C6H6BIO2 (space group P-1), at 1.5 GPa
functional: r2SCAN
directionally averaged hole effective mass (harmonic mean): 2.717 m₀

Pt<sub>2</sub>FeMn<sub>3</sub> (space group P4/mmm)
functional: PBEsol
volume per atom: 13.0 Å3/atom

krypton (space group Fm-3m)
functional: rSCAN
conduction-band effective mass: 0.52 m₀
observed: Kr (solid, Fm-3m): electron mass = 0.5 m_e (from Wannier series of methyl iodide impurity, impurity absorption spectra)

Al<sub>2</sub>CF<sub>2</sub> (space group R-3m)
functional: TASK
remark: doubtful
directionally averaged hole effective mass (harmonic mean): 0.529 m₀

CuAu-ordered InGaP2 (space group P-4m2)
functional: LDA
volume per atom: 22.2 Å3/atom

WGeO<sub>4</sub> (space group P4/mmm)
functional: r2SCAN
unit-cell parameter a: 3.429 Å
lattice parameter c: 4.913 Å
volumetric mass density: 9.212 g/cm³
avg. NN distance r<sub>NN</sub>: 2.100 Å
smallest first-neighbour distance of tungsten: 2.095 Å
longest W–neighbour distance in the first coordination sphere: 2.095 Å

Au<sub>3</sub>Mn<sub>2</sub> (space group I4/mmm)
functional: MACE-MPA-0 (machine-learned potential)
min. optical phonon freq. at Γ (imag. as negative): 56.35 cm-1

NaNbS2 (space group P-6m2)
functional: PET-OMat-S (machine-learned potential)
C<sub>44</sub>: 30.92 GPa
ν<sub>VRH</sub>: 0.280
longitudinal wave speed c<sub>L</sub> in a polycrystal: 5.688 km/s
speed of sound (shear waves, polycrystal): 3.146 km/s
θ<sub>D</sub>^el: 396.0 K

Hf<sub>4</sub>O<sub>4</sub>TeS<sub>3</sub> (space group Amm2)
functional: SevenNet-0+D3(BJ) (machine-learned potential)
formation energy from the elements: -2.52 eV atom⁻¹

InCaF<sub>6</sub> (space group Fm-3m)
functional: PBEsol
DOS near E<sub>F</sub> (about ±0.2 eV): 1.698 states/eV per atom
Hill shear modulus: 12.62 GPa
aggregate Young's modulus Y (VRH): 35.05 GPa
C<sub>11</sub>: 124.5 GPa
C<sub>12</sub>: 16.39 GPa
C<sub>44</sub>: 1.62 GPa

RbYCl2Br2 (space group R3m)
functional: r2SCAN
volume per atom: 32.2 Å3/atom

Hf<sub>2</sub>N<sub>2</sub>O (space group C2/m), (001) biaxial strain, ε = -2%
functional: r2SCAN
volume per atom: 11.4 Å3/atom

AlAgMgSe<sub>3</sub> (space group Cm), uniaxially strained by -2% along [010]
functional: r2SCAN
conduction-band effective mass: 0.18 m₀

C<sub>20</sub>H<sub>16</sub>Br<sub>4</sub>FeS<sub>8</sub>Se<sub>8</sub> (space group P-1), under uniaxial strain of +1% in the [010] direction, other dimensions fixed
functional: rVV10
avg. NN distance r<sub>NN</sub>: 1.474 Å
smallest first-neighbour distance of hydrogen: 1.091 Å
longest H–neighbour distance in the first coordination sphere: 1.100 Å

ScLa<sub>2</sub>O<sub>2</sub> (space group I4/mmm)
functional: LDA
remark: doubtful: it relaxed to a cell whose proportions differ from the given one's by over 8%
DOS near E<sub>F</sub> (about ±0.2 eV): 1.798 states/eV per atom

Ta (space group Fd-3m)
functional: AM05
theoretical electronic band gap: 0.00 eV
observed: Ta (phase not stated): band gap = 0 eV (a metal, no gap)